WFeIr$_2$ (P4/mmm); HSE06 hybrid DFT; formation energy 0.10 eV/atom
PuGe$_3$ (Pm-3m); OFR2 (remark: not the ground state); magnetic moment 0.00 μ_B/atom
Mo$_3$As (Pm-3n); DFT (PBEsol); calculated band gap 0.00 eV
Ca$_3$Zn$_2$CdS$_3$Se$_3$ (Cm); HSE06 hybrid DFT; ⟨d$_{NN}$⟩ (Ca site, 4-fold coordination) 2.782 Å
KTlBr$_2$ (R-3m); HSE06 hybrid DFT; calculated band gap 4.19 eV
Ti2PtS6 (P-3m1); r2SCAN+D3(BJ); calculated band gap 0.28 eV
Mo$_2$VSi$_2$ (P4/mbm), constrained to the Ti$_2$VSi$_2$ lattice; SCAN+rVV10; density of electronic states g(E) within roughly 0.2 eV on either side of the Fermi level 0.758 states/eV per atom
Fe$_3$CoPt$_4$ (P4/mmm); SevenNet-l3i5 (machine-learned potential); lowest optical-branch frequency at the BZ center (negative for an imaginary mode) 45.17 cm⁻¹
CrPt$_2$ (Immm); HSE06 hybrid DFT (remark: not the ground state; doubtful); formation energy 0.20 eV/atom
Ti$_6$Ge$_2$Pt (P-62m), constrained to the Ti$_6$Ge$_2$Si lattice; r2SCAN meta-GGA; elastic constant C$_{33}$ 160.6 GPa; elastic constant C$_{44}$ 90.99 GPa; ν$_{VRH}$ 0.334; isotropic aggregate V$_P$ 5.773 km s⁻¹; polycrystalline transverse sound velocity 2.885 km s⁻¹; Debye temperature Θ$_D$ from the average sound velocity 382.0 K
TiTa$_2$SiC$_4$ (R3m); r2SCAN meta-GGA; V/N 10.3 A^3/atom
Pb$_5$Zn$_2$Se$_3$Te$_4$ (Imm2); PET-MAD-S 1.6 (machine-learned potential); formation energy -0.47 eV/atom